Simulation summary

HSE run on double perovskite NaBa₂IO₆ finished: theoretical bandgap = 4.6 eV
rev-vdW-DF2 run on C₃O₃N₃Br₃ (space group Fmm2, no. 42) finished: theoretical bandgap = 2.3 eV
GW (G0W0 from HSE06) run on Rb2PH2 (space group Cm), start: HSE06 finished: theoretical bandgap = 3.1 eV
HSE run on PbHSI (space group C2/m, no. 12) finished: theoretical bandgap = 2.6 eV
r2SCAN+U run on CsMoCl4 (space group Amm2) finished: theoretical bandgap = 2.0 eV
HSEsol run on Na₂BaSnTe₄ (space group I-42m, no. 121) finished: theoretical bandgap = 1.1 eV
HSE run on Tl2CdSnS4 (space group I-42m) finished: theoretical bandgap = 1.4 eV
r2SCAN+rVV10 run on Hg₂O (space group C2/c, no. 15) finished: theoretical bandgap = 0.3 eV
HSE run on Rb₂KAgO₂ (space group Ibam, no. 72) finished: theoretical bandgap = 3.0 eV
GGA-PBE run on Na₃PO₄ (space group Pmn2₁, no. 31) finished: theoretical bandgap = 3.9 eV
HSE run on Fr2TaOF5 (space group Cmc21) finished: theoretical bandgap = 6.8 eV
HSE run on LiPbIrF₆ (space group I-4, no. 82) finished: theoretical bandgap = 4.0 eV